Compound	Symmetry	Case	Functional	Remark	Result
rutile SnO2	P42/mnm	Sb on Sn's site next to a vacancy of Sn, charge -2, spin 1/2, about C1 symmetry, nucleus: Sn with 6 O at 2.06 to 2.07 Å, 3.56 Å from the atom with the most spin	PBEsol on HSE06 geometries	not fully relaxed	spin density integrated over the atom's Voronoi cell -0.001 electrons
baddeleyite-type HfO2	-	defect pair of F at the O position and Nb at the Hf position, charge 0, spin 1, on the O site with 3 Hf at a mean 2.08 Å, about C1 symmetry, nucleus: Nb with 6 O at 2.09 to 2.27 Å and 1 F at 2.22 Å, part of the defect and with the most spin	r²SCAN on HSE06 geometries	-	spin density integrated over the atom's Voronoi cell 1.471 electrons
diamond cubic Si	Fd-3m	Sn on Si's site next to interstitial Ni, charge +1, spin 1/2, about Cs symmetry, nucleus: Sn with 4 Si at 2.51 to 2.66 Å and 1 Ni at 2.52 Å, part of the defect, 2.52 Å from the atom with the most spin	DD-PBE0 on HSE06 geometries	sensitive to the k-mesh	spin density integrated over the atom's Voronoi cell 0.075 electrons
cubic GaAs	-	Au at the Ga position, charge 0, spin 1, about C3v symmetry, nucleus: Ga with 4 As at 2.45 to 2.47 Å, 3.99 Å from the atom with the most spin, mean of 6 alike	PBEsol on HSE06 geometries	the ground state is unsure; sensitive to the k-mesh	spin density integrated over the atom's Voronoi cell 0.020 electrons
4H-SiC	-	defect pair of O at the C position and Sc at the Si position, 4H polytype, charge 0, spin 1/2, on the hexagonal site of C and the quasi-cubic site of Si, about C1 symmetry, nucleus: Si with 3 C at 1.86 to 1.87 Å, with the most spin	hybrid DFT (HSE06)	-	spin density integrated over the atom's Voronoi cell 0.440 electrons; spin-up minus spin-down s occupation in the atom's PAW sphere 0.039 electrons; p contribution to the site's PAW-sphere spin magnetisation 0.179 electrons; d contribution to the site's PAW-sphere spin magnetisation 0.005 electrons
hexagonal GaN	-	defect pair of Mn at the Ga position and the H interstitial, charge 0, spin 5/2, about C3v symmetry, nucleus: Mn with 1 H at 1.90 Å and 4 N at 2.00 to 2.46 Å, part of the defect and with the most spin	DD-PBE0 on HSE06 geometries	-	spin density integrated over the atom's Voronoi cell 4.364 electrons
β-Si3N4	P63/m	Os on Si's site, charge -1, spin 1/2, about Cs symmetry, nucleus: Si with 4 N at 1.66 to 1.75 Å, 3.09 Å from the atom with the most spin, mean of 2 alike	r²SCAN on HSE06 geometries	-	spin density integrated over the atom's Voronoi cell 0.016 electrons
m-ZrO2	-	defect pair of Ge at the Zr position and La at the Zr position, charge 0, spin 1/2, about C1 symmetry, nucleus: La with 7 O at 2.24 to 2.52 Å, part of the defect, 4.46 Å from the atom with the most spin	hybrid DFT (HSE06)	a lower, rearranged state exists	spin density integrated over the atom's Voronoi cell 0.009 electrons; spin-up minus spin-down s occupation in the atom's PAW sphere 0.001 electrons; p contribution to the site's PAW-sphere spin magnetisation 0.006 electrons; d contribution to the site's PAW-sphere spin magnetisation 0.001 electrons; f-electron spin density integrated over the atomic PAW sphere 0.001 electrons